- Zr3Co2Cu3 (space group P-62m), (10-10) surface, 11.3 Å film: r2SCAN meta-GGA density of states within about 0.2 eV of the Fermi level 0.740 states/eV per atom
- IrNiO4, (001) slab, about 10 Å thick (on the ordered crystal's own axes), with S for the outermost O: r2SCAN meta-GGA (remark: doubtful: the cells may be in different spin or electronic states, so their differences needn't come from the stated change) density of states within about 0.2 eV of the Fermi level 0.561 states/eV per atom
- Fe5Co3Pd2 (space group P4/mmm): r2SCAN meta-GGA density of states within about 0.2 eV of the Fermi level 0.523 states/eV per atom, spin polarisation near the Fermi level -53.38 %, largest spin moment on one atom 3.364 μB
- Al3Ga2Zr, (001) slab, about 12 Å thick (on the ordered crystal's own axes), with In for the outermost Al: DFT (PBEsol) density of states within about 0.2 eV of the Fermi level 0.357 states/eV per atom